DFT results

Task: estimate the LDA result for a (001)-oriented surface of C4Nb2Ti3 (C2/m, #12) (19.6 Å film).
Answer: work function 3.19 eV

Task: estimate the r²SCAN result for a (100)-oriented surface of MoTa5 (C2/m, #12) (4.9 Å film).
Answer: work function 3.70 eV

Task: estimate the HSE06 result for a (100)-oriented film of Ca4NSb2 (about 10 Å thick (on the ordered crystal's own axes), with Sr for the outermost Ca) (remark: doubtful: this k-mesh is coarse for a metal).
Answer: work function 4.05 eV

Task: estimate the r²SCAN result for a (0001)-oriented surface of Cu3In (P63/mmc, #194) (8.6 Å film).
Answer: work function 4.62 eV

Task: estimate the TASK result for the (110) surface of Ta3Ru (Fm-3m) (6.8 Å film).
Answer: work function 4.30 eV

Q: What does TASK give for a (010)-oriented surface of Mo3Ti (Cmmm, #65) (11.2 Å film)?
A: The work function is 4.11 eV.

Task: estimate the PBEsol result for a (100)-oriented surface of NiPt2 (I4/mmm, #139) (8.1 Å film).
Answer: work function 5.32 eV

Task: estimate the HSE06 result for a (010)-oriented surface of AuInNiSn (C2/m, #12) (6.2 Å film).
Answer: work function 4.43 eV

Q: What does r²SCAN give for the (100) surface of CaNiO3 (I4/mcm) (7.6 Å film)?
A: The work function is 5.97 eV.

Q: What does HSE06 give for a (110)-oriented surface of InMgRhZr (F-43m, #216) (4.6 Å film)?
A: The work function is 3.80 eV.

Q: What does PBEsol give for the (110) surface of ZrCu2Ga (Fm-3m) (8.7 Å film)?
A: The work function is 4.52 eV.

Task: estimate the r²SCAN+rVV10 result for the (10-10) surface of MnNiSe2 (P-3m1) (6.3 Å film).
Answer: work function 5.38 eV

Q: What does PBEsol give for a (010)-oriented surface of C6Nb5Ti (C2/m, #12) (9.4 Å film)?
A: The work function is 3.86 eV.

Task: estimate the PBEsol result for a (001)-oriented surface of Au2In6Pd (Immm, #71) (6.9 Å film).
Answer: work function 4.35 eV

Task: estimate the HSE06 result for a (110)-oriented surface of GaNi2Si (P4/mmm, #123) (5.9 Å film).
Answer: work function 4.88 eV

Task: estimate the r²SCAN+D3(BJ) result for a (001)-oriented surface of AgBiSr (P4/nmm, #129) (22.5 Å film).
Answer: work function 2.38 eV

Task: estimate the rev-vdW-DF2 result for a (110) film of YAg2In (about 10 Å thick, with Au for the outermost Ag).
Answer: work function 3.98 eV

Q: What does HSE06 give for a (0001)-oriented surface of Mo3Ta4 (R-3m, #166) (13.1 Å film)?
A: The work function is 3.72 eV.

Task: estimate the HSE06 result for a (110)-oriented surface of Ge4Mo2Si2W (Fmm2, #42) (8.0 Å film).
Answer: work function 4.76 eV

Task: estimate the HSE12s result for a (100)-oriented surface of BNTi2 (Cmcm, #63) (6.2 Å film).
Answer: work function 3.71 eV

Task: estimate the r²SCAN result for the (101) surface of Nb2VSi2 (P4/mbm) (12.4 Å film).
Answer: work function 3.92 eV

Task: estimate the PBEsol result for a (110)-oriented surface of InPtZr (F-43m, #216) (9.0 Å film).
Answer: work function 4.02 eV

Q: What does r²SCAN give for a (100)-oriented surface of Ba2O4Sc (I4/mmm, #139) (8.3 Å film)?
A: The work function is 4.50 eV.

Task: estimate the r²SCAN+SOC result for the (101) surface of WRh2 (I41/amd) (7.6 Å film).
Answer: work function 4.61 eV

Q: What does PBEsol give for the (11-20) surface of Sc4Pt2AgZn (R-3m) (11.6 Å film)?
A: The work function is 3.74 eV.

Task: estimate the vdW-DF3-opt1 result for a (001)-oriented surface of CHf2Zn (Cmcm, #63) (8.9 Å film).
Answer: work function 4.21 eV

Q: What does PBEsol give for the (11-20) surface of Y2RhZn6 (P-3m1) (11.1 Å film)?
A: The work function is 4.12 eV.

Q: What does mBEEF give for a (100)-oriented film of In5Nb2 (about 10 Å thick, with Zn for the outermost In)?
A: The work function is 4.13 eV.

Task: estimate the rMS-RPBEl result for a (100)-oriented surface of CoNi2Pd (I-4m2, #119) (7.1 Å film).
Answer: work function 4.56 eV

Task: estimate the r²SCAN result for a (11-20)-oriented surface of BaIr (R-3m, #166) (4.4 Å film).
Answer: work function 2.58 eV

Q: What does LDA give for a (100)-oriented surface of Pd5Sn (Cmmm, #65) (8.0 Å film)?
A: The work function is 5.22 eV.

Q: What does r²SCAN give for the (110) surface of MnCu2Ga (Fm-3m) (8.3 Å film)?
A: The work function is 4.55 eV.